Computed values

At the HSE06 level, AgCu9(100) (space group Cmmm) (7.3 Å thin film) (remark: doubtful: it includes the strain energy of another functional's geometry) shows a surface energy of 1.30 J/m2. At the PBEsol level, Pb_Ag (13-fold site) in Ag2Sn (space group P-62m) (substitution level 1/18) shows a density of states within about 0.4 eV of the Fermi level of 0.321 states/eV per atom. According to HSE06, a (100) film of Fe4Pd4Ni5 (about 9 Å thick (on the ordered crystal's own axes), with Pt for the outermost Fe) has a net moment of 1.21 μB/atom. At the r²SCAN+rVV10 level, P_O (site 7 of 8) in Ca2Ru3O8 (space group P1) (substitution level 1/16) shows a calculated gap between filled and empty levels of 0.163 eV. According to TM, Re substituting for Ge in Cu2GeTe3 (space group Cm) (1 in 5) has a density of states within about 0.4 eV of the Fermi level of 0.254 states/eV per atom. At the r2SCAN level, Ni2MoGe3(010) (space group Pmc21) (8.8 Å thin film) shows a surface energy of 2.35 J/m2. At the r2SCAN level, the (10-10) surface of AuPd2InSn2 (space group P-3m1) (4.0 Å film) shows a calculated band gap of 0.00 eV. According to PBEsol, neutral V_Cs in CsCuZrSe3 (space group Cmcm) (vs. pure elements, 36 atoms/cell) has a defect formation energy of 2.44 eV. According to LDA, Cs4Na2Li2TeSe3 (space group Fmm2) has an energy of formation of -1.15 eV/atom. According to sX-LDA, neutral V_Te (next to 1 Cd, 1 Hg and 2 Mg) in MgCd2HgTe4 (space group Pm) (32-atom simulation cell) has a calculated widest gap near the Fermi level of 1.347 eV and a calculated gap between filled and empty levels of 1.347 eV. According to PBEsol, CdZn4SeTe4(100) (space group Imm2) (8.6 Å thin film) has a surface energy of 0.33 J/m2. At the HSE03 level, Fe7Co2 (space group P-3m1) shows a calculated band gap of 0.00 eV. According to PET-OMat-S (machine-learned potential), neutral v_Ni (8-fold site) in VNi2Te3 (space group P21/m) (vs. pure elements, 24 atoms/cell) (remark: doubtful: it includes the strain energy of another functional's geometry) has a defect formation energy of 0.87 eV. At the MS2 level, NiZnGeO4 (space group Cmcm) (remark: not the ground state) shows a largest spin moment on one atom of 1.711 μB. At the PBEsol level, TiV3Mo4Pd4 (space group I4mm) shows an energy of formation of -0.23 eV/atom. At the PBEsol level, Hf2TiMoN2(010) (space group Amm2) (11.2 Å thin film) shows a work function of 3.78 eV. At the PBE0+SOC level, Al substituting for In (site 1 of 4) in In4GaP2Sb3 (space group P1) (1 in 16) shows a calculated widest gap near the Fermi level of 0.940 eV and a calculated gap between filled and empty levels of 0.940 eV. At the PBEsol level, TiTaWAl (space group P4mm) (remark: without LO-TO splitting) shows a top optical phonon of 312 cm-1. According to PBEsol, neutral V_S (site 1 of 5) in Zn6S5Se (space group Cm) (36-atom simulation cell) (remark: doubtful: this method may have relaxed the cell to another structure than the given one) has a calculated widest gap near the Fermi level of 1.283 eV and a calculated gap between filled and empty levels of 1.283 eV. At the N12 level, I_Se (site 1 of 6) in Cs2ZnP2Se6 (space group P-1) (substitution level 1/24) shows a net spin moment of the cell of 1.002 μB and a largest spin moment on one atom of 0.190 μB. According to PBEsol, neutral Sc_Y in YScGe2 (space group Pmc21) (vs. pure elements, 32 atoms/cell) has a defect formation energy of 0.13 eV. At the PBEsol level, a (110)-oriented film of Sr3Pd2Ge4 (about 8 Å thick, orientation given in the ordered crystal's axes, with copper in place of the outermost palladium) shows a mean distance to the nearest neighbour of 2.620 Å, a height between the outermost atoms of 6.334 Å and a distance from a replaced site to the nearest atom of the rest of the film of 2.351 Å. At the HSE06 level, the (110) surface of Pb4GeTe5 (space group I4) (7.1 Å film) shows a calculated band gap of 1.67 eV. At the PBEsol level, neutral V_H (site 3 of 5) in InNH5OF4 (space group P-1) (vs. pure elements, 24 atoms/cell) shows a defect formation energy of 3.08 eV. At the PET-OMat-S (machine-learned potential) level, Pd5SnTeSe (space group Cmmm) (remark: doubtful: it includes the strain energy of another functional's geometry) shows an energy of formation of -0.43 eV/atom. According to r2SCAN, S_O (next to 2 Ni) in Y2Ni2O7 (space group Fd-3m) (substitution level 1/28) has a net spin moment of the cell of 4 μB and a largest spin moment on one atom of 0.947 μB. At the HSE06 level, a neutral Al-on-Cu antisite in TaCu2Al (space group P4/mmm) (32-atom cell) shows a density of states within about 0.4 eV of the Fermi level of 0.336 states/eV per atom. At the HSE06 level, RuInO4(001) (space group P2/c) (10.4 Å thin film) (remark: not the ground state) shows an electron affinity of 5.05 eV. According to HSE12s, In2Ga5P6As (space group P1) has a calculated widest gap near the Fermi level of 1.916 eV and a calculated gap between filled and empty levels of 1.916 eV. At the HSE06 level, In3Ga3B2As8 (space group Pm) shows a calculated widest gap near the Fermi level of 0.457 eV and a calculated gap between filled and empty levels of 0.457 eV. According to r2SCAN, In substituting for Si in chalcopyrite ZnSiAs2 (space group I-42d) (1 in 8) has a lattice constant a of 5.611 Å, a lattice constant c of 11.13 Å, a mean distance from the doped site to its 4 nearest neighbours of 2.589 Å and a change in volume per atom of 1.972 %. According to PET-OMat-S (machine-learned potential), MnFe3Pt4Ni5 (space group Cm) has a shear modulus (Hill average) of 73.39 GPa, a Young's modulus (Hill average) of 194.0 GPa, a highest zone-centre vibration of the computed cell of 263.3 cm⁻¹, an energy of mixing from Fe4Pt4Ni5 and Mn4Pt4Ni5 in the I4/m structure of -1.339 meV/atom, a Poisson's ratio (Hill average) of 0.322 and a longitudinal speed of sound in a polycrystal of 4.672 km/s.